Computed values

formula, space group, case, method, remark, hole effective mass (harmonic mean over directions) [m_0]
CdAl4As4Se, R3m, -, r2SCAN, -, 0.306
Cu2AgInP2O8, #12, -, r2SCAN, doubtful, 4.781
Bi2Sb2STe5, #8, "isolated sheet, 2 layers", rev-vdW-DF2, -, 0.263
ZrSnS4, #12, "isolated sheet, 1 layer", LDA, -, 0.416